Simulation summary

Compound	Space group	System	Theory	Interatomic distance of the most elongated Cd-Te neighbor pair at 15% strain in tension [Å]	Interatomic distance of the most elongated Cd-Te neighbor pair at 18% strain in tension [Å]	Interatomic distance of the most elongated Cd-Te neighbor pair at 21% strain in tension [Å]	Interatomic distance of the most elongated Cd-Te neighbor pair at 24% strain in tension [Å]
CdTe	F-43m	in uniaxial strain normal to (100), lateral lattice held	r²SCAN	2.986	3.018	3.049	3.082